Relaxed structures from a DFT study of Ni on Si's site at the Si core of the Frank partial of vacancy type in SiC (P63mc)

They can include metastable forms and reference structures, such as a clean host or a free molecule. Learned potentials proposed many of the starting structures, and made any amorphous part.

The defect in the dipole's cell (C360NiSi359, charge -3, net moment 1 μB), relaxed in r2SCAN:
720
Lattice="15.9459 -19.0004 0.0069 16.0182 19.0004 0.1043 0 0 12.3107" pbc="T T T"
Si 21.27 -10.871 0.047
C 15.937 -9.073 0.032
Si 19.475 -8.426 0.048
C 14.19 -6.493 0.047
C 21.255 -8.985 0.055
Si 24.796 -7.999 0.075
C 19.476 -6.544 0.064
C 24.793 -6.13 0.077
Si 15.977 -5.93 0.06
Si 21.233 -5.844 0.068
Si 26.489 -5.164 0.092
C 16.018 -4.061 0.088
C 21.237 -3.995 0.077
C 10.702 -3.715 0.063
Si 17.787 -3.436 0.088
Si 12.542 -3.339 0.092
Si 22.974 -3.255 0.071
C 26.438 -3.203 0.104
C 17.851 -1.566 0.11
Si 16.122 -0.935 0.129
Si 21.338 -0.918 0.081
C 16.106 0.93 0.149
C 21.25 0.908 0.096
Si 24.654 1.118 0.09
Si 19.537 1.535 0.116
C 8.988 2.87 0.116
C 14.286 3.414 0.144
C 19.489 3.41 0.112
Si 10.731 3.757 0.145
Si 21.27 3.922 0.104
Si 16.031 4.056 0.127
C 10.689 5.617 0.111
Si 7.124 5.759 0.066
C 21.285 5.807 0.097
C 16.008 5.933 0.108
Si 12.458 6.39 0.11
Si 17.776 6.561 0.099
C 7.133 7.666 0.066
C 12.466 8.27 0.094
C 17.768 8.457 0.086
Si 10.66 8.71 0.088
Si 15.993 9.081 0.087
C 10.66 10.592 0.075
C 12.679 -1.513 0.167
Si 10.973 -0.868 0.221
Si 14.38 1.552 0.18
C 11.033 0.921 0.279
Si 9.216 1.027 0.39
Si 6.357 0.227 1.228
C 7.997 -3.328 1.411
Si 4.46 -2.312 1.429
C 4.502 -0.36 1.358
C 16.808 -16.75 1.491
C 18.632 -14.196 1.529
C 13.263 -14.023 1.522
Si 15.049 -13.48 1.528
C 9.732 -11.126 1.531
Si 13.288 -10.833 1.545
C 7.945 -8.408 1.51
Si 11.512 -8.161 1.544
C 6.165 -5.689 1.484
Si 7.969 -5.238 1.468
C 2.636 -2.907 1.461
Si 0.811 0.324 1.454
C 6.356 2.288 1.484
Si 2.678 2.88 1.482
Si 20.415 -13.511 1.552
C 15.054 -11.564 1.55
C 20.409 -11.582 1.577
Si 18.614 -10.99 1.565
C 18.6 -9.094 1.581
C 13.266 -8.938 1.559
C 23.926 -8.727 1.606
Si 16.831 -8.455 1.577
Si 22.123 -8.276 1.596
C 16.838 -6.568 1.597
C 22.121 -6.408 1.606
C 11.515 -6.275 1.558
Si 18.607 -5.93 1.604
Si 13.334 -5.837 1.588
Si 23.865 -5.628 1.608
C 18.633 -4.064 1.623
C 13.388 -3.987 1.626
C 23.83 -3.8 1.612
Si 15.175 -3.419 1.632
Si 20.391 -3.394 1.622
Si 9.814 -3.016 1.605
C 29.118 -2.917 1.601
Si 25.349 -2.65 1.611
C 20.467 -1.543 1.638
Si 18.724 -0.939 1.648
Ni 23.971 -0.562 1.614
C 30.938 -0.301 1.584
C 25.592 0.512 1.575
Si 27.362 0.543 1.593
C 27.453 2.549 1.61
Si 29.236 3.045 1.609
Si 8.039 3.316 1.63
C 22.117 3.265 1.639
Si 23.894 3.711 1.619
C 8.034 5.228 1.617
C 23.941 5.588 1.622
C 18.642 5.921 1.638
Si 25.755 5.962 1.625
Si 9.78 6.115 1.642
Si 15.126 6.542 1.644
Si 20.428 6.471 1.63
C 9.8 7.999 1.627
Si 7.985 8.397 1.607
C 15.119 8.431 1.629
C 20.421 8.366 1.621
Si 23.996 8.691 1.622
Si 13.326 8.963 1.629
Si 18.661 9.062 1.622
C 13.313 10.864 1.614
C 18.645 10.966 1.61
Si 11.502 11.348 1.61
Si 22.204 11.395 1.608
Si 16.861 11.632 1.61
C 11.485 13.269 1.603
C 16.846 13.554 1.598
Si 13.214 14.118 1.601
Si 18.642 14.167 1.588
Si 14.98 16.762 1.585
C 15.26 -1.555 1.668
Si 13.54 -0.915 1.702
C 13.553 0.928 1.73
C 18.684 0.924 1.665
Si 22.195 1.36 1.652
Si 16.956 1.557 1.68
C 11.674 3.328 1.694
C 16.89 3.437 1.665
Si 13.407 3.997 1.679
Si 18.648 4.039 1.651
C 13.369 5.851 1.652
C 9.943 -1.181 1.79
Si 11.819 1.511 1.79
C 8.759 -0.071 2.041
C 7.283 -0.567 2.611
Si 7.18 -2.519 2.905
Si 3.576 0.304 2.933
C 14.082 -16.685 3.042
Si 15.896 -16.096 3.039
Si 8.846 -7.87 3.048
C 8.83 -5.964 3.025
Si 5.314 -4.96 3.016
C 5.349 -3.012 2.977
C 1.74 -0.326 2.98
C 3.601 2.238 3.012
Si 5.412 2.911 3.032
C 15.933 -14.168 3.062
Si 17.725 -13.552 3.072
Si 12.387 -13.315 3.064
C 17.726 -11.633 3.098
C 12.387 -11.395 3.081
Si 15.949 -10.968 3.094
Si 21.27 -10.871 3.122
Si 10.636 -10.593 3.071
C 15.937 -9.073 3.111
C 21.255 -8.985 3.128
C 10.6 -8.694 3.077
Si 14.178 -8.371 3.103
Si 19.475 -8.426 3.125
Si 24.796 -8 3.141
C 14.19 -6.493 3.124
C 19.476 -6.544 3.141
C 24.793 -6.13 3.139
Si 15.977 -5.93 3.138
Si 21.233 -5.845 3.147
Si 10.657 -5.582 3.096
Si 26.489 -5.165 3.128
C 10.702 -3.715 3.14
C 26.438 -3.204 3.114
Si 28.159 -2.289 3.135
C 28.169 -0.26 3.149
Si 30.011 0.357 3.139
Si 24.694 1.111 3.074
C 24.709 3.001 3.144
Si 26.562 3.28 3.144
C 5.393 4.877 3.083
Si 7.124 5.759 3.144
C 7.133 7.666 3.143
C 10.66 10.592 3.146
C 21.306 10.827 3.148
Si 19.542 11.573 3.146
C 14.15 13.507 3.139
C 19.531 13.497 3.13
Si 15.931 14.191 3.135
C 15.915 16.118 3.122
Si 17.735 16.749 3.104
C 16.018 -4.061 3.166
C 21.237 -3.996 3.162
Si 17.787 -3.435 3.166
Si 12.542 -3.339 3.169
Si 22.974 -3.256 3.155
C 17.851 -1.566 3.187
C 12.678 -1.513 3.243
C 23.081 -1.424 3.23
Si 16.122 -0.935 3.205
Si 21.34 -0.92 3.194
C 16.107 0.93 3.221
C 21.269 0.909 3.224
Si 19.546 1.535 3.207
C 8.988 2.871 3.193
C 14.286 3.414 3.22
C 19.491 3.409 3.189
Si 10.731 3.757 3.222
Si 21.271 3.922 3.176
Si 16.031 4.056 3.202
C 26.607 5.219 3.164
C 10.689 5.617 3.187
C 21.286 5.806 3.165
C 16.008 5.933 3.184
Si 23.085 6.28 3.158
Si 12.458 6.39 3.187
Si 17.776 6.561 3.175
C 23.081 8.171 3.159
C 12.466 8.27 3.171
C 17.768 8.457 3.162
Si 10.66 8.71 3.163
Si 21.328 8.927 3.157
Si 15.993 9.081 3.164
C 15.974 10.984 3.151
Si 14.174 11.571 3.15
Si 10.973 -0.868 3.299
Si 14.38 1.552 3.254
C 11.033 0.921 3.355
Si 9.216 1.027 3.467
Si 6.357 0.226 4.305
C 4.502 -0.361 4.436
Si 7.969 -5.238 4.546
C 7.997 -3.328 4.488
C 2.636 -2.907 4.539
Si 4.46 -2.312 4.507
Si 0.809 0.322 4.536
C 16.806 -16.752 4.571
C 18.631 -14.198 4.607
C 13.247 -14.043 4.6
Si 15.04 -13.492 4.605
Si 20.415 -13.512 4.63
C 15.049 -11.571 4.627
C 9.734 -11.121 4.608
Si 18.614 -10.991 4.643
Si 13.288 -10.832 4.623
C 13.266 -8.937 4.636
C 7.945 -8.408 4.587
Si 11.512 -8.161 4.621
C 11.514 -6.275 4.635
C 6.165 -5.689 4.561
C 6.356 2.288 4.561
Si 2.677 2.879 4.561
C 20.409 -11.582 4.654
C 18.6 -9.094 4.659
C 23.927 -8.73 4.68
Si 16.83 -8.455 4.655
Si 22.119 -8.289 4.673
C 16.838 -6.569 4.675
C 22.114 -6.43 4.684
Si 18.606 -5.932 4.682
Si 13.334 -5.837 4.665
Si 23.861 -5.682 4.686
C 18.63 -4.066 4.703
C 13.387 -3.987 4.704
C 23.833 -3.88 4.691
Si 15.174 -3.419 4.709
Si 20.385 -3.396 4.701
Si 9.814 -3.016 4.682
Si 25.466 -2.919 4.696
C 29.115 -2.924 4.675
C 15.259 -1.555 4.745
C 20.444 -1.547 4.73
Si 24.166 -1.071 4.688
Si 18.709 -0.937 4.732
C 30.937 -0.304 4.67
C 25.335 0.414 4.697
Si 27.227 0.508 4.68
C 18.668 0.925 4.74
C 27.393 2.505 4.688
Si 29.203 3.016 4.686
Si 8.039 3.316 4.707
C 22.097 3.324 4.728
C 16.888 3.439 4.741
Si 23.888 3.728 4.69
Si 18.647 4.04 4.728
C 8.034 5.228 4.694
C 23.943 5.601 4.691
C 13.369 5.85 4.728
C 18.642 5.922 4.714
Si 25.758 5.969 4.703
Si 9.78 6.114 4.719
Si 15.126 6.542 4.721
Si 20.428 6.473 4.704
C 9.801 7.998 4.704
Si 7.987 8.395 4.683
C 15.12 8.43 4.706
C 20.422 8.367 4.696
Si 23.997 8.693 4.698
Si 13.327 8.961 4.706
Si 18.661 9.062 4.698
C 13.313 10.862 4.69
C 18.644 10.966 4.687
Si 11.502 11.343 4.678
Si 22.204 11.395 4.685
Si 16.861 11.631 4.687
C 11.482 13.267 4.662
C 16.845 13.553 4.675
Si 13.213 14.113 4.675
Si 18.641 14.167 4.666
Si 14.978 16.759 4.662
Si 13.539 -0.915 4.778
C 13.552 0.929 4.805
Si 22.19 1.452 4.805
Si 16.946 1.559 4.754
C 11.673 3.328 4.771
Si 13.407 3.997 4.755
C 9.943 -1.181 4.867
Si 11.819 1.511 4.867
C 8.759 -0.071 5.119
C 7.283 -0.567 5.689
Si 7.18 -2.52 5.982
Si 3.576 0.302 6.011
C 14.062 -16.696 6.118
Si 15.885 -16.102 6.115
C 15.926 -14.174 6.14
Si 17.721 -13.556 6.149
Si 12.387 -13.312 6.142
Si 10.638 -10.59 6.149
Si 8.846 -7.87 6.126
C 8.83 -5.965 6.103
Si 5.314 -4.96 6.093
C 5.349 -3.012 6.055
C 1.74 -0.327 6.059
C 3.6 2.237 6.09
Si 5.412 2.91 6.11
C 17.724 -11.636 6.176
C 12.39 -11.392 6.158
Si 15.946 -10.971 6.171
Si 21.27 -10.875 6.201
C 15.936 -9.076 6.188
C 21.254 -8.991 6.207
C 10.6 -8.692 6.155
Si 14.177 -8.372 6.181
Si 19.475 -8.428 6.203
Si 24.8 -8.018 6.223
C 14.189 -6.493 6.202
C 19.476 -6.545 6.219
C 24.8 -6.156 6.223
Si 15.976 -5.93 6.216
Si 21.235 -5.853 6.224
Si 10.657 -5.582 6.174
Si 26.514 -5.224 6.224
C 16.016 -4.062 6.244
C 21.242 -3.998 6.237
C 10.702 -3.715 6.218
Si 17.783 -3.436 6.244
Si 12.541 -3.339 6.247
Si 22.985 -3.298 6.231
C 26.489 -3.307 6.227
Si 28.162 -2.318 6.219
C 28.106 -0.276 6.218
Si 29.98 0.349 6.21
Si 24.45 1.234 6.177
C 24.716 3.075 6.229
Si 26.549 3.295 6.23
C 5.393 4.876 6.161
C 26.614 5.232 6.241
Si 7.124 5.758 6.221
C 21.28 5.826 6.247
Si 23.085 6.287 6.235
C 7.134 7.665 6.221
C 23.082 8.175 6.236
C 12.47 8.266 6.248
C 17.769 8.458 6.24
Si 10.664 8.705 6.24
Si 21.327 8.928 6.234
Si 15.994 9.08 6.242
C 10.666 10.585 6.223
C 21.306 10.828 6.225
C 15.974 10.983 6.229
Si 14.173 11.566 6.228
Si 19.541 11.573 6.223
C 14.147 13.503 6.216
C 19.531 13.497 6.207
Si 15.929 14.189 6.212
C 15.913 16.115 6.2
Si 17.734 16.747 6.182
C 17.841 -1.567 6.268
C 12.678 -1.512 6.321
C 23.128 -1.417 6.253
Si 16.115 -0.934 6.284
Si 21.33 -0.912 6.261
C 16.1 0.931 6.298
C 21.215 0.908 6.301
Si 19.513 1.537 6.285
Si 14.376 1.553 6.331
C 8.988 2.871 6.271
C 14.284 3.415 6.297
C 19.483 3.413 6.269
Si 10.731 3.756 6.299
Si 21.258 3.951 6.26
Si 16.03 4.056 6.279
C 10.69 5.616 6.265
C 16.008 5.933 6.261
Si 12.46 6.388 6.264
Si 17.777 6.562 6.253
Si 10.972 -0.868 6.376
C 11.034 0.921 6.433
Si 9.216 1.027 6.545
Si 6.358 0.226 7.383
C 4.503 -0.362 7.513
C 16.8 -16.754 7.646
C 6.165 -5.689 7.639
Si 7.969 -5.238 7.624
C 7.997 -3.328 7.566
C 2.635 -2.908 7.616
Si 4.46 -2.313 7.585
Si 0.803 0.32 7.609
C 6.356 2.288 7.639
Si 2.674 2.877 7.638
C 18.629 -14.199 7.684
C 13.246 -14.043 7.677
Si 15.038 -13.493 7.683
Si 20.414 -13.513 7.708
C 15.049 -11.573 7.705
C 20.408 -11.584 7.732
C 9.736 -11.117 7.686
Si 18.613 -10.993 7.721
Si 13.288 -10.832 7.701
C 18.599 -9.095 7.736
C 13.266 -8.937 7.714
Si 16.83 -8.457 7.732
C 7.945 -8.408 7.665
Si 11.512 -8.16 7.7
C 11.514 -6.275 7.713
Si 13.334 -5.837 7.743
C 30.923 -0.308 7.739
C 25.285 0.456 7.742
Si 18.64 14.166 7.743
Si 14.977 16.756 7.74
C 23.928 -8.736 7.761
Si 22.12 -8.294 7.752
C 16.838 -6.569 7.752
C 22.115 -6.433 7.761
Si 18.606 -5.933 7.76
Si 23.865 -5.693 7.764
C 18.631 -4.066 7.778
C 13.386 -3.987 7.782
C 23.838 -3.886 7.768
Si 15.172 -3.418 7.787
Si 20.386 -3.401 7.777
Si 9.814 -3.016 7.76
Si 25.479 -2.938 7.766
C 29.119 -2.93 7.757
C 15.255 -1.554 7.823
C 20.456 -1.552 7.792
Si 24.195 -1.067 7.765
Si 18.71 -0.938 7.804
Si 27.187 0.515 7.752
C 18.65 0.924 7.819
Si 22.183 1.46 7.831
Si 16.935 1.559 7.834
C 27.385 2.51 7.766
Si 29.195 3.014 7.765
Si 8.04 3.316 7.785
C 11.673 3.328 7.849
C 22.096 3.336 7.797
C 16.884 3.439 7.82
Si 23.887 3.752 7.775
Si 13.406 3.996 7.834
Si 18.642 4.043 7.807
C 8.035 5.228 7.772
C 23.941 5.618 7.776
C 13.37 5.849 7.807
C 18.641 5.924 7.793
Si 25.759 5.974 7.782
Si 9.782 6.113 7.797
Si 15.128 6.54 7.799
Si 20.425 6.482 7.786
C 9.803 7.997 7.783
Si 7.987 8.391 7.763
C 15.123 8.428 7.784
C 20.421 8.373 7.776
Si 23.997 8.693 7.777
Si 13.331 8.956 7.784
Si 18.661 9.064 7.777
C 13.319 10.854 7.77
C 18.643 10.967 7.765
Si 11.508 11.326 7.765
Si 22.203 11.395 7.763
Si 16.859 11.631 7.765
C 11.493 13.236 7.759
C 16.844 13.553 7.753
Si 13.215 14.104 7.757
C 9.944 -1.181 7.946
Si 13.536 -0.914 7.857
C 13.552 0.929 7.884
Si 11.818 1.512 7.945
C 8.759 -0.071 8.197
C 7.283 -0.567 8.767
C 5.349 -3.012 9.133
Si 7.18 -2.519 9.06
C 1.74 -0.327 9.131
Si 3.576 0.302 9.086
C 14.062 -16.696 9.194
Si 15.885 -16.102 9.192
C 15.926 -14.174 9.218
Si 17.721 -13.556 9.227
Si 12.387 -13.312 9.22
C 12.39 -11.392 9.236
Si 15.946 -10.971 9.249
Si 10.638 -10.59 9.228
C 10.6 -8.692 9.234
Si 8.846 -7.87 9.204
C 8.83 -5.965 9.181
Si 5.314 -4.96 9.171
C 3.601 2.237 9.166
Si 5.412 2.91 9.187
C 5.393 4.876 9.239
C 17.724 -11.636 9.254
Si 21.27 -10.875 9.279
C 15.936 -9.076 9.265
C 21.254 -8.991 9.286
Si 14.177 -8.372 9.259
Si 19.475 -8.428 9.28
Si 24.799 -8.017 9.304
C 14.189 -6.493 9.28
C 19.476 -6.545 9.296
C 24.799 -6.155 9.305
Si 15.976 -5.93 9.293
Si 21.234 -5.853 9.302
Si 10.657 -5.582 9.252
Si 26.513 -5.223 9.308
C 16.016 -4.062 9.32
C 21.241 -3.998 9.312
C 10.702 -3.715 9.296
Si 17.783 -3.436 9.321
Si 12.541 -3.339 9.325
Si 22.984 -3.297 9.306
C 26.488 -3.306 9.304
Si 28.162 -2.317 9.296
C 17.841 -1.567 9.339
C 23.127 -1.418 9.285
Si 21.328 -0.911 9.326
C 28.105 -0.276 9.284
Si 29.979 0.349 9.281
C 21.209 0.908 9.341
Si 24.444 1.233 9.294
C 8.988 2.871 9.349
C 24.715 3.074 9.312
Si 26.547 3.294 9.311
C 19.482 3.413 9.344
Si 21.257 3.95 9.334
C 26.613 5.231 9.319
C 10.69 5.616 9.344
Si 7.124 5.758 9.3
C 21.28 5.826 9.326
C 16.008 5.933 9.341
Si 23.085 6.287 9.32
Si 12.46 6.388 9.343
Si 17.776 6.562 9.332
C 7.134 7.665 9.3
C 23.082 8.175 9.317
C 12.47 8.266 9.327
C 17.769 8.458 9.319
Si 10.664 8.705 9.322
Si 21.327 8.929 9.315
Si 15.994 9.08 9.321
C 10.666 10.586 9.309
C 21.306 10.828 9.304
C 15.974 10.983 9.308
Si 14.173 11.566 9.307
Si 19.541 11.573 9.302
C 14.147 13.503 9.299
C 19.531 13.497 9.285
Si 15.929 14.189 9.291
C 15.913 16.115 9.278
Si 17.734 16.747 9.259
C 12.678 -1.512 9.4
Si 16.115 -0.934 9.36
C 16.099 0.931 9.381
Si 19.51 1.537 9.353
Si 14.375 1.553 9.412
C 14.284 3.415 9.376
Si 10.731 3.756 9.378
Si 16.029 4.056 9.36
Si 10.972 -0.868 9.455
C 11.034 0.921 9.511
Si 9.217 1.027 9.623
Si 6.357 0.227 10.46
C 7.997 -3.328 10.644
C 4.502 -0.361 10.59
C 16.806 -16.752 10.721
C 7.945 -8.408 10.744
C 6.165 -5.689 10.717
Si 7.969 -5.238 10.702
C 2.636 -2.907 10.694
Si 4.46 -2.312 10.662
Si 0.81 0.322 10.682
C 6.356 2.288 10.716
Si 2.677 2.879 10.714
C 18.631 -14.198 10.761
C 13.247 -14.043 10.755
Si 15.04 -13.492 10.761
Si 20.415 -13.512 10.785
C 15.049 -11.571 10.784
C 20.409 -11.582 10.81
C 9.734 -11.121 10.763
Si 18.614 -10.991 10.798
Si 13.288 -10.832 10.779
C 18.6 -9.094 10.814
C 13.266 -8.937 10.792
C 23.927 -8.729 10.842
Si 16.83 -8.455 10.809
Si 22.12 -8.289 10.83
Si 11.512 -8.16 10.778
C 16.838 -6.569 10.829
C 22.114 -6.429 10.84
C 11.514 -6.275 10.791
Si 18.606 -5.932 10.837
Si 13.334 -5.837 10.821
Si 23.861 -5.681 10.842
C 23.832 -3.878 10.844
Si 9.814 -3.016 10.838
Si 25.464 -2.914 10.836
C 29.115 -2.923 10.839
Si 24.159 -1.064 10.843
C 30.938 -0.304 10.808
C 25.329 0.417 10.791
Si 27.222 0.507 10.826
Si 22.192 1.445 10.845
C 27.392 2.505 10.844
Si 29.202 3.016 10.844
Si 7.987 8.395 10.842
C 13.313 10.863 10.849
C 18.644 10.966 10.843
Si 22.204 11.395 10.841
Si 16.86 11.631 10.844
C 16.845 13.553 10.831
Si 13.213 14.113 10.839
Si 18.641 14.167 10.821
Si 14.978 16.759 10.818
C 18.63 -4.067 10.854
C 13.388 -3.987 10.859
Si 15.174 -3.418 10.865
Si 20.385 -3.396 10.854
C 15.259 -1.554 10.902
C 20.443 -1.548 10.855
Si 13.539 -0.914 10.935
Si 18.708 -0.937 10.876
C 18.661 0.925 10.897
Si 16.943 1.559 10.914
Si 8.039 3.316 10.863
C 11.673 3.328 10.928
C 22.096 3.323 10.865
C 16.886 3.439 10.898
Si 23.886 3.727 10.86
Si 13.407 3.997 10.913
Si 18.645 4.041 10.886
C 8.035 5.228 10.85
C 23.943 5.601 10.861
C 13.369 5.85 10.886
C 18.641 5.922 10.873
Si 25.757 5.969 10.859
Si 9.781 6.114 10.875
Si 15.127 6.542 10.878
Si 20.427 6.474 10.868
C 9.801 7.998 10.861
C 15.12 8.431 10.863
C 20.421 8.368 10.857
Si 23.997 8.692 10.856
Si 13.327 8.961 10.862
Si 18.661 9.063 10.856
Si 11.502 11.343 10.853
C 11.482 13.268 10.856
C 9.943 -1.181 11.023
C 13.553 0.929 10.964
Si 11.819 1.511 11.024
C 8.759 -0.071 11.274
C 7.283 -0.566 11.844
Si 7.18 -2.519 12.138
Si 5.314 -4.96 12.249
C 5.349 -3.012 12.21
C 1.74 -0.326 12.21
Si 3.576 0.304 12.164
C 3.601 2.238 12.244
C 14.082 -16.686 12.269
Si 15.896 -16.096 12.267
C 15.933 -14.168 12.295
Si 17.725 -13.552 12.304
Si 12.386 -13.315 12.297
C 17.726 -11.633 12.331
C 12.387 -11.395 12.314
Si 15.949 -10.968 12.326
Si 10.636 -10.593 12.305
C 10.6 -8.694 12.311
Si 14.177 -8.371 12.337
Si 8.846 -7.87 12.282
C 8.83 -5.964 12.258
Si 10.657 -5.582 12.33
C 23.079 -1.421 12.311
Si 5.412 2.911 12.265
C 5.393 4.877 12.316
Si 17.735 16.749 12.337
Si 28.16 -2.289 12.379
C 28.172 -0.261 12.351
Si 30.012 0.356 12.35
C 24.71 3.008 12.398
Si 26.56 3.279 12.396
C 26.608 5.22 12.395
Si 23.085 6.279 12.398
C 23.081 8.17 12.395
Si 21.328 8.927 12.393
C 21.306 10.827 12.382
C 15.974 10.984 12.385
Si 14.174 11.571 12.385
Si 19.542 11.573 12.379
C 14.15 13.507 12.376
C 19.531 13.497 12.363
Si 15.931 14.192 12.369
C 15.915 16.118 12.355
